crystal & system & theory & remark & result \\
\hline
α-cristobalite SiO₂(101) surface with 2.4 OSi(CH3)3 and 2.4 OH groups per nm² & Mo atom (bonded to 5 Cl, and to O of the surface) of intact adsorbed MoCl5, surface concentration Γ = 0.61 nm⁻² & PBEsol ΔSCF on r2SCAN+rVV10 geometries & its lab check passed, but had no case like this; one of several forms of this termination; its calibration, in a metal, may not carry over; less sure, as electrons probably drifted into a level that the hole pulls down; about the mean of a spin-split line; functionals disagree widely; less sure for a transition metal in a compound & Mo 3d5/2 BE (vs. E_vac of the adsorbate-free surface, one-point calibration to experiment) 236.74 eV \\
pristine molybdenum (110) substrate & surface Mo atom (bonded to 10 Mo, and to 2 C and O of the adsorbate; 0.2 Å above the adsorbate-free surface's top heavy atom) beside the adsorbed product of the step CCTBA → CO* + C11H10Co2O5* (CCTBA dissociates at its Co-C bond), surface concentration Γ = 0.89 nm⁻² & r2SCAN ΔSCF on r2SCAN+rVV10 geometries & its lab check passed, but had no case like this; the product may have lower forms & Mo 3d5/2 binding energy (referenced to the Fermi level, calibrated to one measured line) 227.92 eV; Mo 3d5/2 binding energy shift relative to the substrate peak 0.02 eV; initial-state term of ΔE_B(Mo 3d5/2) relative to the substrate line 0.13 eV; final-state term of ΔE_B(Mo 3d5/2) relative to the substrate peak -0.11 eV \\